DFT results

amorphous InGaZnO₄ quenched at 270 K/ps, Zn atom (bonded to 5 O; 3.91 Å from the defect) at interstitial H (charge -1; as H on metal; nearest metals Ga at 1.7 Å, Zn at 1.8 Å, Zn at 2.6 Å, In at 3.0 Å and Ga at 3.1 Å) / r2SCAN (remark: not checked against measurements; a learned potential made the glass; usually not the lowest form at this charge; without the cell's charged background, about 0.2 eV higher per unit of positive charge; with the core hole its sign may differ) / Zn 1s binding energy shift in the initial-state approximation, relative to the Zn mean in the pristine film: 0.28 eV / initial-state ΔBE(Zn 1s) vs. the same atom without the defect: 0.01 eV